Simulation summary

According to HSE, Li3AgO3 [P42/mnm] has a calculated smallest direct gap of 3.02 eV and a bandgap calculated with spin–orbit coupling (SOC) of 2.86 eV. According to r²SCAN, YHfAl₄ [F4̄3m, No. 216] has an unscreened Drude plasma energy of 3.17 eV, an energy of the lowest-lying plasmon of 15.35 eV, a fraction of incident sunlight absorbed by an opaque specimen of 41 %, a visible light transmittance of a 10 nm film of 12 % and an avg. Im ε_inter for λ from 800 to 2500 nm of 31. At the r2SCAN+rVV10 level, FrNa₂SbS₄ [I4̄2m, No. 121] shows a Bader volume averaged over Fr sites of 41.0 Å3, a Bader volume averaged over Na sites of 11.2 Å3, a Bader volume averaged over Sb sites of 18.9 Å3 and a Bader volume averaged over S sites of 39.2 Å3. According to r²SCAN, Ba2AlTaO6 [Fm-3m] has an elastic shear modulus of 105 GPa, a tensile modulus of 264 GPa, a Poisson's ratio of 0.25, a ρ of 7.58 g/cm^3, a K of 178 GPa and a universal anisotropy factor A_U of 0.64. According to r²SCAN, Sr₂AgSn₃ [Fmmm, No. 69] has an interband contribution to ε_2 at 3 eV of 12 and an interband contribution to ε_2 at 5 eV of 4.9. According to r²SCAN, BiTaO4 [Pnna] has a hydrostatic pressure coefficient of the energy gap of 14.7 meV/GPa, a calculated band-gap deformation potential dE_g/d ln V of -1.54 eV, a calculated a_V (lowest direct gap) of -1.74 eV and a K of 105 GPa. At the r²SCAN level, Ti₅NbZn₄ [P4/mmm, No. 123] shows a volume per atom of 15.9 Å³/atom. At the r2SCAN+U level, Mg₂Cr₂O₇ [P1̄, No. 2] shows a N_v at room temperature of 5.5e+20 cm⁻³, a splitting between the top valence band and the next same-spin band of 0.05 eV and an energy separation between the spin-up and spin-down valence-band maxima of 1.54 eV. According to r2SCAN with spin–orbit coupling, NbS2Br2 [C2/m] has a r2SCAN-calculated gap including spin-orbit effects of 1.62 eV. According to r²SCAN, Ba₂Mg₄AgSn₃ [P4̄m2, No. 115] has a Re ε_r at 633 nm wavelength of 5.4 and an imaginary part of the dielectric constant at a wavelength of 633 nm of 15. At the r²SCAN level, YScOSe₂ [P4/nmm, No. 129] shows an Y 4d orbital occupancy per atom of 1.3, a barycentre of the filled part of the Y 4d band referenced to the valence band edge E_v of -3.00 eV, a Sc 3d orbital occupancy per atom of 1.5, a barycentre of the filled part of the Sc 3d band referenced to the valence band edge E_v of -2.51 eV, an O 2p orbital occupancy per atom of 4.9 and a barycentre of the filled part of the O 2p band referenced to the valence band edge E_v of -2.70 eV. At the r2SCAN+U level, YCu₃Ni₄O₁₂ [Im3̄, No. 204] shows a net magnetization of 0.25 T and a spin polarization ratio at the Fermi level of 100 %. At the r²SCAN level, Ti3NbGa [P21/m] shows a local magnetic moment on Nb of -0.41 μB. According to r²SCAN, Sc5Ni2Ir [I4/mcm] has a ρλ along the worst axis of 26.8 ×10⁻¹⁶ Ω m². According to r²SCAN, Ho₅Au₂Bi [I4/mcm, No. 140] has an interband contribution to ε_2 at 0.5 eV of 50, an interband contribution to ε_2 at 0.75 eV of 42, an interband contribution to ε_2 at 1 eV of 37, an interband contribution to ε_2 at 1.25 eV of 28, an interband contribution to ε_2 at 1.5 eV of 20 and an interband contribution to ε_2 at 2 eV of 13. According to r²SCAN, VMnB₄ [P6/mmm, No. 191] has a B–B nearest-neighbor distance of 1.72 Å, a d_NN(Mn–B) of 2.29 Å and a d_NN(V–B) of 2.29 Å.